Computed values

DFT (r2SCAN) run on monoclinic HfO2 (No. 14), S(O)-S(O) pair, q = +2, 3-fold coordinated O site, host O–Hf bond lengths 2.04–2.14 Å finished: q_Bader(O) for one atom 3.2 Å from the defect center (lower of 2 distinct values at this distance) = -1.35 e, Bader charge of one O atom 3.2 Å from the defect center (higher value of the 2 types at that distance) = -1.28 e, Bader effective charge of an individual Hf atom at a distance of 3.3 Å from the defect center = 2.60 e, Bader effective charge of an individual Hf atom at a distance of 3.5 Å from the defect center = 2.61 e, Bader effective charge of an individual O atom at a distance of 3.5 Å from the defect center = -1.31 e, Bader effective charge of an individual O atom at a distance of 3.6 Å from the defect center = -1.29 e
DFT (r2SCAN) run on monoclinic ZrO2 (No. 14), O(i)-Hf(Zr) pair, net charge -2 e finished: Bader effective charge of an individual O atom at a distance of 3.6 Å from the defect center = -1.36 e, Bader effective charge of an individual Zr atom at a distance of 3.7 Å from the defect center = 2.65 e, Bader effective charge of an individual O atom at a distance of 3.7 Å from the defect center = -1.28 e, Bader effective charge of an individual O atom at a distance of 4.2 Å from the defect center = -1.36 e, Bader effective charge of an individual O atom at a distance of 5.4 Å from the defect center = -1.36 e
DFT (r2SCAN) run on ordered Hf0.5Zr0.5O2 (No. 7), H(i)-La(Hf) pair, polar orthorhombic phase, Hf and Zr in alternate (001) planes, charge 0, atom: O with 1 H at 0.98 Å, 1 Hf at 2.11 Å, 1 Zr at 2.28 Å and 1 La at 2.46 Å, 1.0 Å from the defect finished: ground-state Bader charge of O = -1.36 e, change in O Bader charge relative to the perfect crystal = -0.04 e
r2SCAN on r2SCAN+rVV10 geometries run on bare hexagonal La2O3(0001), surface O atom (bonded to 3 La, and to Hf of the adsorbate; 0.4 Å above the adsorbate-free surface's top heavy atom) beside intact adsorbed HfCl4, coverage 0.83 per nm² finished: Bader charge on O in the ground state = -1.29 e
r2SCAN on r2SCAN+rVV10 geometries run on α-cristobalite SiO2(101) with 4.9 single silanols per nm², surface O atom (bonded to Si, and to V of the adsorbate; 0.4 Å below the adsorbate-free surface's top heavy atom) beside the adsorbed product of the step O-VO(OiPr)2* + H2O → O-VO(OH)(OiPr)* + iPrOH (earlier: VO(OiPr)3 binds at O-H and loses OiPr as iPrOH), coverage 0.61 per nm² (remark: the product may have lower forms) finished: Bader charge on O in the ground state = -1.35 e, Bader charge of O with the core hole (hole charge included) = -0.81 e
r2SCAN on r2SCAN+rVV10 geometries run on hydroxylated α-Al2O3(0001) surface with 15.3 bridging OH groups per nm², surface O atom (bonded to H and 2 Al, and to Al of the adsorbate; 0.1 Å above the adsorbate-free surface's top heavy atom) beside the adsorbed product of the step O-AlMe(OiPr)* + H2O → O-Al(OH)(OiPr)* + CH4 (earlier: AlMe2(OiPr) monomer binds at O-H and loses Me as CH4), adsorbed at a surface density of 0.73 × 10¹⁴ per cm² (remark: the product may have lower forms) finished: Bader charge on O in the ground state = -1.49 e, Bader charge of O with the core hole (hole charge included) = -0.94 e
DFT (r2SCAN) run on hexagonal GeO2, H(i)-H(i) pair, charge 0, atom: O with 2 Ge at 1.74 to 1.75 Å, 2.2 Å from the defect finished: ground-state Bader charge of O = -1.27 e, change in O Bader charge relative to the perfect crystal = -0.01 e
r2SCAN on r2SCAN+rVV10 geometries run on hydroxylated wurtzite ZnO(10-10) bearing terminal OH, bridging OH and H2O at 3.0, 3.0 and 3.0 per nm² respectively, surface O atom (bonded to 3 Zn, and to Zr of the adsorbate; 1.4 Å below the adsorbate-free surface's top heavy atom) beside the adsorbed product of the step O-H* + ZrCl4 → O-ZrCl3* + HCl, adsorbed at a surface density of 0.75 × 10¹⁴ per cm² (remark: the product may have lower forms) finished: Bader charge on O in the ground state = -1.29 e, Bader charge of O with the core hole (hole charge included) = -0.82 e
r2SCAN on r2SCAN+rVV10 geometries run on OH-terminated anatase TiO2(001) (4.7 terminal OH nm⁻²), surface O atom (bonded to H and Ti, and to Mo of the adsorbate; 0.4 Å above the adsorbate-free surface's top heavy atom) beside the adsorbed product of the step O-H* + MoO2Cl2 → O-MoO2Cl* + HCl, adsorbed at a surface density of 0.78 × 10¹⁴ per cm² (remark: the real surface's full reconstruction is left out; the product may have lower forms) finished: Bader charge on O in the ground state = -1.26 e, Bader charge of O with the core hole (hole charge included) = -0.84 e
r2SCAN on r2SCAN+rVV10 geometries run on Ge(100)-(2×1), with one OH and one H on each dimer, and every OH on the same side of the row, surface O atom (bonded to Ge, and to Hf of the adsorbate; 0.1 Å above the adsorbate-free surface's top heavy atom) beside reacted HfCp(NMe2)3 (turned into C11H24HfN3 (with H from the slab, on O)), coverage 0.78 per nm² (remark: other products may be lower) finished: Bader charge on O in the ground state = -1.26 e, Bader charge of O with the core hole (hole charge included) = -0.77 e
DFT (r2SCAN) run on W(110)/a-SiO2/W(110) stack with 1.8 extra O atoms per nm², O atom (bonded to 1 Si at 1.58 Å and 1 Al at 1.74 Å with an angle of 142°; bonded to the added Al; 3.6 Å into the amorphous SiO2 from the electrode's outer plane) at Al on Si's site (3.0 Å into the amorphous SiO2 from the electrode's outer plane) in a stack (remark: one small model of the interface; the stack has a lower, rebuilt form; includes a wider rearrangement of the stack) finished: Bader charge on O in the ground state = -1.67 e, on-site electron population difference, core-hole state minus ground state, in bands within ~1 eV of E_F = 0.00
r2SCAN on r2SCAN+rVV10 geometries run on bare NiSi(010), in the setting Pnma, whose b is the shortest axis, O atom (bonded to C, and to Si of the surface) of intact adsorbed Cr(CO)6, coverage 0.89 per nm² (remark: the thin slab distorts; the surface is metastable, as it has a lower form; at best metastable, as a reacted form is lower) finished: Bader charge on O in the ground state = -1.40 e, Bader charge of O with the core hole (hole charge included) = -0.86 e, extra electrons in the adsorbate's Bader volumes with the core hole relative to the ground state (overestimate of charge transfer) = 0.69
r2SCAN on r2SCAN+rVV10 geometries run on bare Ta(110), O atom (in C4O4W; bonded to C) of the adsorbed product of the step W(CO)5* → W(CO)4* + CO* (earlier: W(CO)6 dissociates at its bond to CO), coverage 0.81 per nm² (remark: the product may have lower forms; a charge-transfer final state, so the main line may lie higher) finished: Bader charge of O with the core hole (hole charge included) = -0.73 e, extra electrons in the adsorbate's Bader volumes with the core hole relative to the ground state (overestimate of charge transfer) = 0.92
DFT (r2SCAN) run on monoclinic Ga2O3, V(O)-Ca(Ga) pair, +1 charge state, at Ga(4O, d = 1.84–1.87 Å), O(3Ga, d = 1.84–1.94 Å) and Ga(6O, d = 1.94–2.07 Å) sites finished: Bader effective charge of an individual O atom at a distance of 1.8 Å from the defect center = -1.30 e, Bader effective charge of an individual Ga atom at a distance of 2.0 Å from the defect center = 1.92 e, Bader effective charge of an individual O atom at a distance of 2.3 Å from the defect center = -1.29 e, Bader effective charge of an individual O atom at a distance of 2.6 Å from the defect center = -1.31 e, Bader effective charge of an individual O atom at a distance of 2.9 Å from the defect center = -1.32 e, average net Bader charge of 2 oxygen atoms at a distance of 3.1 Å from the defect centre = -1.31 e
r2SCAN on r2SCAN+rVV10 geometries run on amorphous Ta2O5 with 4.7 OH groups/nm², surface O atom (bonded to H and Ta, and to Al of the adsorbate; 2.3 Å below the adsorbate-free surface's top heavy atom) beside the adsorbed product of the step O-H* + O-AlMe2* → (O)2AlMe* + CH4 (earlier: AlMe3 monomer binds at O-H and loses Me as CH4), adsorbed at a surface density of 0.79 × 10¹⁴ per cm² (remark: one small patch, and a learned potential made the glass; the surface is metastable, as it has a lower form; the product may have lower forms) finished: Bader charge on O in the ground state = -1.43 e, Bader charge of O with the core hole (hole charge included) = -0.89 e